Computed values

ωB97X-D3(BJ) predicts that the gas-phase abstraction reaction Al(CH₃CH(CH₃)O)(CH₃)₂ + CF₃ → Al(CH₃CH(CH₂)O)(CH₃)₂ + CHF₃ has a partial atomic charge (Hirshfeld) on Al in product 1 of 0.60 e, a r(C–H) for the bond formed in the second product of 1.10 angstrom, a Mayer bond order (MBO) of the newly formed C–H bond in the second product of 0.99 and a C Hirshfeld charge (product 2) of 0.21 e.